[PBE] WMoSe6 (P4/mmm), at 4 GPa (remark: doubtful): N(E) within ~0.2 eV of EF = 0.650 states/eV per atom
[PET-MAD-S 1.6 (machine-learned potential)] ZrNb2N3 (P-3m1): volume = 11.3 Å3/atom
[PBE] Ba2CoS2Br2 (I4/mmm), spins alternating (110) planes: N(E) within ~0.4 eV of EF = 0.452 states/eV per atom, largest atomic spin magnetic moment = 1.997 μ_B, energy relative to the ferromagnetically initialized state = -21.80 meV per Co atom
[PBE+D3(BJ)] tetragonal SnO, +1% biaxial strain in the (001) plane: strain-induced change in total energy = 1.505 meV atom⁻¹, average in-plane stress (σxx + σyy)/2 (tensile > 0) = 1.593 GPa
[GW (G0W0@PBE)] tetragonal BiOCl, at 6 GPa: calculated E_gap = 3.64 eV; vs measured: BiOCl (P4/nmm) at ambient pressure: band gap 3.44 eV
[PBE+D3(BJ)] TiS2 (P-3m1), +2.4% biaxial strain in the (0001) plane, other dimensions held: frequency of the lowest Γ-point optical mode (negative values denote imaginary frequencies) = 136.2 cm-1
[PET-OMat-S (machine-learned potential)] MnCoPt6 (P4/mmm): Hill shear modulus = 74.75 GPa, Hill Young's modulus EH = 199.7 GPa, elastic tensor component C11 = 269.0 GPa, elastic tensor component C12 = 171.0 GPa, elastic tensor component C13 = 168.1 GPa, elastic tensor component C33 = 267.1 GPa
[PBE] HgZnSSe (R3m): ΔHf = -0.43 eV/atom
[LDA] CaZnGeSb2 (P-6m2) (remark: doubtful: it includes the strain energy of another functional's geometry): ΔHf = -0.23 eV/atom
[HSE06] Na3As-type Na3Sb, on the lattice of Na3Bi: calculated direct gap Eg,dir = 0.821 eV; vs measured: unstrained Na3Sb (α, P63/mmc): band gap 1.1 eV
[PBE] diamond (C), +4.5% uniaxial strain along [001]: density ρ = 3.371 g/cm3, mean nearest-neighbour distance = 1.567 Å, distance from carbon to the closest atom in its first coordination shell = 1.567 Å, longest C bond length in the first coordination shell = 1.567 Å, average Poisson strain = -0.367 %; vs measured: unstrained C (diamond, Fd-3m): density 3.51 g/cm³ (298 K, type I)
[PBEsol] BaSn2P2 (I4/mmm), on the lattice of BaZn2P2: mean nearest-neighbour distance = 2.584 Å, avg. NN distance at the Sn site (4 neighbors) = 2.809 Å
[PBE] Ga2AlP3 (I-4m2): volume = 20.9 Å3/atom
[MS2] ZnC2Se2 (Pc), +2.4% biaxial strain in the (010) plane, other dimensions held (remark: doubtful: the gap is so narrow that the bands may be crossed or inverted): calculated direct gap Eg,dir = 0.228 eV
[LDA] Zn3PSb (Pmm2), -2.4% biaxial strain in the (001) plane (remark: doubtful): N(E) within ~0.2 eV of EF = 0.184 states/eV per atom, strain-induced change in total energy = 7.965 meV atom⁻¹
[PBEsol] Fe7Ni (C2/m): N(E) within ~0.2 eV of EF = 0.880 states/eV per atom, near-EF spin polarization = -7.03 %, largest atomic spin magnetic moment = 2.534 μ_B